crystal	symmetry	theory	result
IrPd3	I4/mmm	r²SCAN	bare intraband plasma frequency ħω_p 5.42 eV; lowest bare plasma energy over all polarisations 3.99 eV; LSPR quality factor −ε′/ε″ (λ = 633 nm) 0.93; solar absorptance at zero transmittance 21 %; T_lum (film thickness 10 nm) 14 %; width of the hyperbolic frequency range 0.00 eV
orthorhombic ZnRh2Ti2	Immm	r²SCAN	bare intraband plasma frequency ħω_p 4.03 eV; lowest bare plasma energy over all polarisations 3.40 eV; position of the lowest plasmon resonance 13.27 eV; solar absorptance at zero transmittance 43 %; T_lum (film thickness 10 nm) 21 %; width of the hyperbolic frequency range 0.00 eV
trigonal Ga6Ta10C	P-31m	r²SCAN	bare intraband plasma frequency ħω_p 3.12 eV; lowest bare plasma energy over all polarisations 2.08 eV; position of the lowest plasmon resonance 20.31 eV; solar absorptance at zero transmittance 46 %; T_lum (film thickness 10 nm) 18 %; width of the hyperbolic frequency range 0.00 eV
rhombohedral Y3CaSr3Te8	R-3m	r²SCAN+rVV10	bare intraband plasma frequency ħω_p 2.25 eV; lowest bare plasma energy over all polarisations 2.13 eV; position of the lowest plasmon resonance 0.82 eV; spectral width of the transmission window above the plasmon 0.09 eV; solar absorptance at zero transmittance 77 %; T_lum (film thickness 10 nm) 83 %